## SnSi3C4 in P3m1, (11-20)-oriented surface, 8.0 Å thick film
PBE+D3(BJ) results
electron affinity: 4.5 eV

## lithium hafnium fluoride Li2HfF6 in P-31m, (11-20)-oriented surface, 7.5 Å thick film
WC results
electron affinity: 3.3 eV

## InGaNAs in P3m1, (11-20) surface, 7.4 Å film
LDA results
electron affinity: 4.5 eV

## WMoS2Se2 in Pm, two-dimensional crystal, 2-layer slab
GGA-PBE results
electron affinity: 3.9 eV

## 4H-SnS2, two-dimensional crystal, 1 layer thick
PBE0@PBE results
electron affinity: 4.6 eV
measured: SnS2 (P-3m1): electron affinity 4.16 eV (single crystal, 300 K, slight surface contamination, possible band bending, XPS and IPES)

## β-Ga2Se3 in Cc, (010) surface, 12.0 Å film
HSE06@PBE results
electron affinity: 3.9 eV

## indium gallium arsenide InGa4As5 in I-4, (100)-oriented surface, 13.7 Å thick film
HSE results
electron affinity: 4.0 eV

## WSSe in P-3m1, two-dimensional crystal, 1 layer thick
PBE+D3(BJ) results
remark: doubtful
electron affinity: 3.9 eV

## In6Te3SeS2, two-dimensional crystal
LAK results
remark: doubtful
electron affinity: 3.8 eV

## InSbSTe2, two-dimensional crystal
r²SCAN+D4 results
remark: doubtful
electron affinity: 5.2 eV

## HfZrO4 in Cmmm, (100) surface, 13.8 Å film
HSE06@PBE results
electron affinity: 2.9 eV

## rutile GeO2, (101)-oriented surface, 7.3 Å thick film
GGA-PBEsol results
electron affinity: 5.0 eV

## YSeH in P-6m2, (11-20)-oriented surface, 3.8 Å thick film
PW91 results
electron affinity: 4.8 eV

## As2Se3 in P21/c, two-dimensional crystal, 3-layer slab
LDA results
electron affinity: 4.3 eV

## In2AsP in P3m1, (11-20) surface, 4.2 Å film
LDA results
electron affinity: 3.8 eV

## chalcopyrite ZnSiP2 in I-42d, (110) surface, 13.4 Å film
HSE06@PBE results
electron affinity: 4.5 eV

## Pb2SSe in R-3m, (11-20)-oriented surface, 4.2 Å thick film
GGA-PBE results
electron affinity: 3.0 eV

## palladium fluoride PdF4 in I41md, (110)-oriented surface, 9.3 Å thick film
HSE results
electron affinity: 8.8 eV

## cadmium zinc selenide Cd3ZnSe4 in P3m1, (11-20)-oriented surface, 8.4 Å thick film
LDA results
electron affinity: 4.3 eV

## calcium fluoride CaF2 in Fm-3m, (311)-oriented surface, 9.7 Å thick film
GGA-PBE results
electron affinity: 1.5 eV

## příbramite (CuSbSe2) in Pnma, (010) surface, 4.0 Å film
r²SCAN results
electron affinity: 4.3 eV
measured: CuSbSe2 (Pnma): electron affinity 3.84 eV (hydrazine solution-processed film, from valence band edge plus gap)

## PbGePBr in Pmn21, two-dimensional crystal, 1 layer thick
LDA results
electron affinity: 4.8 eV

## strontium zinc arsenide SrZn2As2 in P-3m1, (11-20)-oriented surface, 8.5 Å thick film
HSE results
electron affinity: 2.8 eV

## zirconium titanium oxide ZrTiO4 in P21/m, (010)-oriented surface, 5.8 Å thick film
PBE+U results
electron affinity: 3.1 eV